DFT results

| Crystal | System | Functional | Remark | N↑ − N↓ in the atom's Voronoi cell [electrons] |
|---|---|---|---|---|
| Si | Sb–vacancy pair, charge 0, spin 1/2, about Cs symmetry, nucleus: Si with 3 Si at 2.34 to 2.35 Å, with the most spin | DD-PBE0 on HSE06 geometries | the ground state is unsure | 0.471 |
| monoclinic HfO$_{2}$ | Al replacing Hf complexed with F replacing O, charge +1, spin 1/2, on the O site with 3 Hf at a mean 2.08 Å, about C1 symmetry, nucleus: Hf with 7 O at 2.04 to 2.21 Å, 2.21 Å from the atom with the most spin | PBEsol on HSE06 geometries | a lower, rearranged state exists | -0.007 |